{"formula": "ThRe4Si2", "sg": "Pnnm", "xc": "r2SCAN", "NN Re–Si separation [Å]": 2.45, "NN Th–Si separation [Å]": 3.12}
{"formula": "La4BiPSe2", "sg": "P2/m", "xc": "r2SCAN+rVV10", "NN La–P separation [Å]": 3.03, "NN La–Se separation [Å]": 3.04, "NN La–Bi separation [Å]": 3.18}
{"formula": "Ca3Au4Ge2", "sg": "C2/m", "xc": "r2SCAN", "NN Au–Ge separation [Å]": 2.57, "NN Ca–Au separation [Å]": 3.08}
{"formula": "SrMg5Pt2", "sg": "Immm", "xc": "r2SCAN", "NN Mg–Pt separation [Å]": 2.59, "NN Sr–Pt separation [Å]": 3.36}
{"formula": "C14H17N5", "sg": "P-1", "xc": "r2SCAN+rVV10", "NN H–N separation [Å]": 1.02, "NN C–H separation [Å]": 1.08, "NN C–N separation [Å]": 1.31, "C–C nearest-neighbor distance [Å]": 1.38}
{"formula": "Ti6RhPd", "sg": "Cmmm", "xc": "r2SCAN", "NN Ti–Rh separation [Å]": 2.68, "Ti–Ti nearest-neighbor distance [Å]": 2.73, "NN Ti–Pd separation [Å]": 2.77}
{"formula": "BaIrIn6", "sg": "P4/mmm", "xc": "r2SCAN", "NN Ir–In separation [Å]": 2.79, "In–In nearest-neighbor distance [Å]": 2.82, "NN Ba–In separation [Å]": 3.62}
{"formula": "LaRhC2", "sg": "Cc", "xc": "r2SCAN", "C–C nearest-neighbor distance [Å]": 1.35, "NN Rh–C separation [Å]": 2.07, "NN La–C separation [Å]": 2.84}
{"formula": "KTlSiTe2S", "sg": "C2/m", "xc": "r2SCAN+rVV10", "NN Si–S separation [Å]": 2.19, "NN Si–Te separation [Å]": 2.46, "NN Tl–Te separation [Å]": 3.20, "NN K–S separation [Å]": 3.46}
{"formula": "BaSc(BO3)2", "sg": "R-3", "xc": "r2SCAN", "NN B–O separation [Å]": 1.36, "NN Sc–O separation [Å]": 2.08, "NN Ba–O separation [Å]": 2.85}
{"formula": "V3Ni4Pt", "sg": "I4/mmm", "xc": "r2SCAN", "NN V–Ni separation [Å]": 2.52, "NN V–Pt separation [Å]": 2.54}
{"formula": "Cs2Hg2ThI6", "sg": "C2/m", "xc": "r2SCAN+rVV10", "NN Th–I separation [Å]": 3.08, "NN Hg–I separation [Å]": 3.60, "NN Cs–I separation [Å]": 3.87}
{"formula": "BaW6O18", "sg": "C2/m", "xc": "r2SCAN+U", "NN W–O separation [Å]": 1.89, "NN Ba–O separation [Å]": 2.83}
{"formula": "Mg3Ga8", "sg": "C2/m", "xc": "r2SCAN", "Ga–Ga nearest-neighbor distance [Å]": 2.50, "NN Mg–Ga separation [Å]": 2.74}
{"formula": "Rb2ScV3F12", "sg": "R-3m", "xc": "r2SCAN+U", "NN V–F separation [Å]": 2.00, "NN Sc–F separation [Å]": 2.01, "NN Rb–F separation [Å]": 3.08}
{"formula": "KCuZrTeS2", "sg": "Cmcm", "xc": "r2SCAN+rVV10", "NN Cu–S separation [Å]": 2.27, "NN Cu–Te separation [Å]": 2.58, "NN Zr–S separation [Å]": 2.59, "NN K–S separation [Å]": 3.18}